DFT results

a regular O atom near the interface of amorphous HfO2 on amorphous InGa3Zn2O8 (6.3 Å into the amorphous InGa3Zn2O8 from interface 2, total charge +1, reaction: O-H → H on another O, sought towards the channel's middle) was studied in hybrid DFT (HSE06) (remark: one path at one site in one model; the start is hardly a minimum; the reactants have a lower arrangement; not checked against measurements), where its forward barrier height equals 0.01 eV.

Within RPBE, an N dangling bond (backed by three Ga) near the interface of SiO2 on the polar faces of Al0.25Ga0.75N (0.9 Å into the Al0.25Ga0.75N from interface 2, the N face, (000-1), of Al0.25Ga0.75N against SiO2, total charge 0, reaction: N• + H2 → N-H + H) (remark: one path at one site in one model; a route with other bond changes is lower; a higher saddle may be missing; not checked against measurements) is found to have a forward barrier height of 1.34 eV and an energy of the transition state relative to the final state of 1.50 eV.

a silicon dangling bond with three carbon back bonds near the interface between SiO$_{2}$ and the polar surfaces of 4H-SiC (0.8 Å into the 4H-SiC from interface 1, the Si face, (0001), of 4H-SiC against SiO2, total charge 0, reaction: Si-H + HF → Si-F + H2) was studied in DFT (r2SCAN) (remark: one path at one site in one model; not checked against measurements), where its forward barrier height equals 1.35 eV, its energy of the transition state relative to the final state equals 1.97 eV and its ΔE$_{rxn}$ equals -0.62 eV.

a near-interface Ge dangling bond with three O back-bonds at GeO$_{2}$/Ge(001) (3.7 Å into the amorphous GeO2 from interface 2, total charge 0, reaction: Ge• + H2 → Ge-H + H) was studied in LC-ωPBE (remark: one path at one site in one model; not checked against measurements), where its forward barrier height equals 1.12 eV, its energy of the transition state relative to the final state equals 0.26 eV and its ΔE$_{rxn}$ equals 0.86 eV.

Within LC-ωPBE, an unsaturated bond on a Ga atom bonded to three N atoms, close to the interface of Al$_{2}$O$_{3}$ on Al$_{0.25}$Ga$_{0.75}$N(0001) (0.9 Å into the Al0.25Ga0.75N from interface 1, the Ga face, (0001), of Al0.25Ga0.75N against Al2O3, total charge 0, reaction: Ga• + HF → Ga-F + H) (remark: one path at one site in one model; the released atom ends up bonded, not free; the reactants have a lower arrangement; not checked against measurements) is found to have a forward barrier height of 0.75 eV and a ΔE$_{rxn}$ of 0.10 eV.

a Si dangling bond (backed by three N) near the interface of Si3N4 on the polar faces of GaN (1.0 Å into the amorphous Si3N4 from interface 2, the N face, (000-1), of GaN against Si3N4, total charge 0, reaction: Si-H + NH3 → Si-NH2 + H2) was studied in RPBE (remark: one path at one site in one model; not checked against measurements), where its forward barrier height equals 1.86 eV, its energy of the transition state relative to the final state equals 1.15 eV and its ΔE$_{rxn}$ equals 0.71 eV.

an O vacancy near the interface of Si4O5N2 on Si(001) (1.9 Å into the amorphous Si4O5N2 from interface 1, total charge 0, reaction: among the atoms of Si-Si + H2O, a step that breaks Si-Si and O-H and forms Si-H and Si-H) was studied in RPBE (remark: one path at one site in one model; a more direct path may be much lower; not checked against measurements), where its forward barrier height equals 0.76 eV and its energy of the transition state relative to the final state equals 0.60 eV.

an O vacancy close to the o-HfO$_{2}$(100)/a-SiO$_{2}$ heterointerface (0.7 Å into the orthorhombic HfO2 from interface 1, total charge 0, reaction: among the atoms of the O vacancy + H2, a step that breaks O-Si and forms Hf-O and Hf-H) was studied in r2SCAN+rVV10 (remark: one path at one site in one model; a more direct path may be much lower; the start was held apart, and is no minimum; a doubtful saddle; no saddle lies above both ends; not checked against measurements), where its forward barrier height equals 0.00 eV.

a near-interface O vacancy in HfO$_{2}$/SiO$_{2}$/strained Si$_{0.75}$Ge$_{0.25}$(001) (in-plane lattice constant of Si) (2.6 Å into the amorphous SiO2 from interface 1, the upper (001) face of Si0.75Ge0.25 against SiO2, total charge 0, reaction: among the atoms of Si-Si + H2, a step that breaks H-H and forms Hf-O, Si-H and Si-H) was studied in RPBE (remark: one path at one site in one model; a more direct path may be much lower; the reactants have a lower arrangement; not checked against measurements), where its forward barrier height equals 1.43 eV.

a regular Si-O bond near the interface of SiO2 on the polar faces of GaN (1.3 Å into the amorphous SiO2 from interface 1, the Ga face, (0001), of GaN against SiO2, total charge 0, reaction: Si-O + HF → Si-F + H-O) was studied in DFT (r2SCAN) (remark: one path at one site in one model; not checked against measurements), where its forward barrier height equals 1.97 eV, its energy of the transition state relative to the final state equals 2.28 eV and its ΔE$_{rxn}$ equals -0.31 eV.

Within r2SCAN+rVV10, a threefold-coordinated Si atom (two Si neighbors, one Ge neighbor, one dangling bond) near the interface of nitrided SiO$_{2}$ on Si$_{0.75}$Ge$_{0.25}$(110) strained to the in-plane lattice constant of Si (0.6 Å into the Si0.75Ge0.25 from interface 1, total charge 0, reaction: Si• + H2 → Si-H + H) (remark: one path at one site in one model; the released atom ends up bonded, not free; the same calculation in HSE06 missed its lab check) is found to have a forward barrier height of 0.97 eV, an energy of the transition state relative to the final state of 0.67 eV and a ΔE$_{rxn}$ of 0.29 eV.

missing O atom near the interface of amorphous Al$_{2}$O$_{3}$ with amorphous InGaZn$_{4}$O$_{7}$ (6.7 Å into the amorphous InGaZn4O7 from interface 2, total charge +1, reaction: H in the O vacancy → the vacancy + H on a nearby anion) was studied in DFT (r2SCAN) (remark: one path at one site in one model; not checked against measurements), where its forward barrier height equals 1.34 eV.

Within HISS, missing O atom near the interface of amorphous HfO$_{2}$ with amorphous InGaZn$_{4}$O$_{7}$ (2.0 Å into the amorphous InGaZn4O7 from interface 2, total charge +1, reaction: H in the O vacancy → the vacancy + H on a nearby anion) (remark: one path at one site in one model; may include a change elsewhere in the stack; not checked against measurements) is found to have a forward barrier height of 2.10 eV, an energy of the transition state relative to the final state of 1.73 eV and a ΔE$_{rxn}$ of 0.37 eV.

A Si dangling bond (backed by three Si, a centre of the Pb family) near the interface of interface model 4 of SiO$_{2}$ on Si(001) (1.3 Å into the Si from interface 1, total charge 0, reaction: Si• + H2 → Si-H + H) was studied in HISS (remark: one path at one site in one model; the released atom ends up bonded, not free; the same calculation in HSE06 missed its lab check), where its forward barrier height equals 0.76 eV, its energy of the transition state relative to the final state equals 0.52 eV and its ΔE$_{rxn}$ equals 0.24 eV.

an O dangling bond backed by a single Hf near the interface of amorphous HfO$_{2}$ deposited on monolayer WSe$_{2}$ (1.2 Å into the amorphous HfO2 from interface 1, total charge 0, reaction: O-H + H′2 → O-H′ + HH′) was studied in HISS (remark: one path at one site in one model; more than one step, with one saddle converged; not checked against measurements), where its forward barrier height equals 0.81 eV and its energy of the transition state relative to the final state equals 0.81 eV.

Within RPBE, a regular In-O bond near the interface of amorphous SiO2 on amorphous InGaZnO4 (model 2) (0.4 Å into the amorphous SiO2 from interface 1, total charge 0, reaction: In-O + H2O → In-OH + H-O) (remark: one path at one site in one model; the bonds that change differ from those named; an end point may not be fully relaxed; the start differs between HSE06 and r2SCAN; not checked against measurements) is found to have a forward barrier height of 1.31 eV.

Within HISS, the oxygen vacancy near the interface between Al$_{2}$O$_{3}$ and As-terminated GaAs(001) (1.8 Å into the amorphous Al2O3 from interface 1, the upper As-terminated (001) face of GaAs against Al2O3, total charge +1, reaction: H in the O vacancy → the vacancy + H on a nearby anion) (remark: one path at one site in one model; not checked against measurements) is found to have a forward barrier height of 2.29 eV, an energy of the transition state relative to the final state of 1.07 eV and a ΔE$_{rxn}$ of 1.21 eV.

V_O near an interface of HfO$_{2}$/SiO$_{2}$/Si(001) (1.1 Å into the amorphous HfO2 from interface 2, the first interface of SiO2 with HfO2, total charge 0, reaction: the O vacancy + H2 → 2 H on its cations) was studied in HISS (remark: one path at one site in one model; the start was held apart, and is no minimum; the H2 is bound to the site; a doubtful saddle; no saddle lies above both ends; not checked against measurements), where its forward barrier height equals 0.00 eV.

a regular O atom near the interface of amorphous Al2O3 on ZnO(11-20) (2.1 Å into the amorphous Al2O3 from interface 1, total charge +1, reaction: O-H → H on another O, sought towards the channel's middle) was studied in HISS (remark: one path at one site in one model; the bonds that change differ from those named; not checked against measurements), where its forward barrier height equals 1.56 eV, its energy of the transition state relative to the final state equals 1.79 eV and its ΔE$_{rxn}$ equals -0.23 eV.

Within DFT (r2SCAN), a Si dangling bond (backed by three Si) near the interface of Si2N2O on Si(001) (1.0 Å into the Si from interface 2, total charge -1, reaction: Si-H + H in a bond of the channel → bare Si + H2) (remark: one path at one site in one model; the bonds that change differ from those named; the same calculation in HSE06 missed its lab check) is found to have a forward barrier height of 1.95 eV.

Within HISS, V_N near the interfaces of Si$_{3}$N$_{4}$ on polar-terminated Al$_{0.25}$Ga$_{0.75}$N (3.9 Å into the Al0.25Ga0.75N from interface 1, the metal face, (0001), of Al0.25Ga0.75N against Si3N4, total charge +2, reaction: H in the N vacancy → the vacancy + H on a nearby anion) (remark: one path at one site in one model; not checked against measurements) is found to have a forward barrier height of 2.55 eV.

Within DFT (r2SCAN), an oxygen vacancy close to the interface between amorphous Al$_{2}$O$_{3}$ and ($\bar{2}$01) β-Ga$_{2}$O$_{3}$ (0.7 Å into the amorphous Al2O3 from interface 2, total charge 0, reaction: the O vacancy + H2 → 2 H on its cations) (remark: one path at one site in one model; not checked against measurements) is found to have a forward barrier height of 0.25 eV, an energy of the transition state relative to the final state of 1.79 eV and a ΔE$_{rxn}$ of -1.55 eV.

an S vacancy near the interface of an amorphous HfO$_{2}$ layer on a WS$_{2}$ monolayer (1.5 Å into the monolayer WS2 from interface 1, total charge +1, reaction: H in the S vacancy → the vacancy + H on a nearby anion) was studied in HISS (remark: one path at one site in one model; not checked against measurements), where its forward barrier height equals 1.79 eV, its energy of the transition state relative to the final state equals 3.18 eV and its ΔE$_{rxn}$ equals -1.39 eV.

Within HISS, a C3≡Si• dangling bond near the Al$_{2}$O$_{3}$/4H-SiC(0001) interface (0.9 Å into the 4H-SiC from interface 1, the Si face, (0001), of 4H-SiC against Al2O3, total charge +1, reaction: Si-H + H on an anion → bare Si + H2) (remark: one path at one site in one model; the H2 is bound to the site; a doubtful saddle; no saddle lies above both ends; the same calculation in HSE06 missed its lab check) is found to have a forward barrier height of 1.30 eV.